Computed values

| Formula | Symmetry | System | Method | Largest displacement of a host atom [Å] |
|---|---|---|---|---|
| Ag | - | neutral N_i, 27-atom cell | DFT (PBE) | 0.127 |
| ordered PbTe0.5S0.5 | R-3m | neutral O_i, 28-atom cell | r2SCAN meta-GGA | 0.628 |
| Mo2TiSi6 | C222 | neutral B_i, 36-atom cell | DFT (PBE) | 0.352 |
| alpha-SnO | P4/nmm | neutral Li_i, under -0.75% of biaxial strain in the (001) plane, 32-atom cell | PBE+D3(BJ) | 0.234 |
| NiB | Cmcm | neutral B vacancy, 24-atom cell | DFT (PBEsol) | 0.090 |
| BaTiO3 | Pm | neutral O vacancy (next to 1 Ti), 30-atom cell | DFT (PBEsol) | 0.335 |
| tetragonal ZrOS | - | neutral H_i, 48-atom cell | DFT (PBE) | 0.101 |
| InGa2Al3As6 | Pm | neutral Cu interstitial, 24-atom cell | DFT (PBEsol) | 0.184 |